First-principles data

With r²SCAN, we obtain for ZrBi3Ag3S8 [R-3m] a theoretical Eg of 1.06 eV. With HSE, we obtain for BiMg2ScO6 [R3] a theoretical Eg of 3.56 eV. Calculations on BaSr7Cu3Co5O24 [Cm] with HSE yield a theoretical Eg of 0.00 eV. With HSE, we obtain for ErBr3 [C2/m] (remark: 4f levels left out) a theoretical Eg of 4.92 eV.